DFT results

r2SCAN meta-GGA predicts that tetragonal Pu₂RuAg in P4/mmm has a real part of the dielectric function at 633 nm of 0.47 and an imaginary part of the relative permittivity at 633 nm of 24.
r2SCAN+rVV10 shifted to the HSE06 gap predicts that Ca3BiP in P4/mbm has an ordinary refractive index at 589 nm of 3.91 and a n (E ∥ c, λ = 589 nm) of 4.09.
r2SCAN meta-GGA gives HfPt6Sn in P4/mmm a DOS at EF of 0.23 per eV per atom.
r2SCAN+U gives triclinic RbMnCr₂O₈ in P-1 a mean atomic volume of 15.7 Å^3/atom.
r2SCAN meta-GGA predicts that BaMg4In in Cmcm has a L* of 84, an a* value of -1, a CIELAB b* (+ yellow, − blue) of -2 and a C* of 2.
r2SCAN+rVV10 gives orthorhombic Sr₃Sb₄S₉ in Pna2₁ a B/G ratio of 1.58, a longitudinal wave velocity of 3.97 km/s, a shear wave velocity of 2.32 km/s, a Debye-averaged speed of sound of 2.58 km/s, a Debye temperature θD of 262 K and a minimum lattice thermal conductivity κ_min of 0.56 W/(m·K).
r2SCAN meta-GGA gives tetragonal SrPd₂SiP in I4mm an imaginary part of the dielectric constant due to interband transitions at 0.5 eV of 34, an imaginary part of the dielectric constant due to interband transitions at 0.75 eV of 20, an imaginary part of the dielectric constant due to interband transitions at 1 eV of 22, an imaginary part of the dielectric constant due to interband transitions at 1.25 eV of 17, an imaginary part of the dielectric constant due to interband transitions at 1.5 eV of 17 and an imaginary part of the dielectric constant due to interband transitions at 2 eV of 12.
r2SCAN meta-GGA gives Ta4Nb3Mn in P4/mmm a shear modulus μ of 57.7 GPa, a tensile modulus of 158 GPa, a Poisson's coefficient ν of 0.37, a volumetric mass density of 12.9 g/cm³, a bulk modulus −V(∂P/∂V) of 199 GPa and an elastic anisotropy index Aᵁ of 0.07.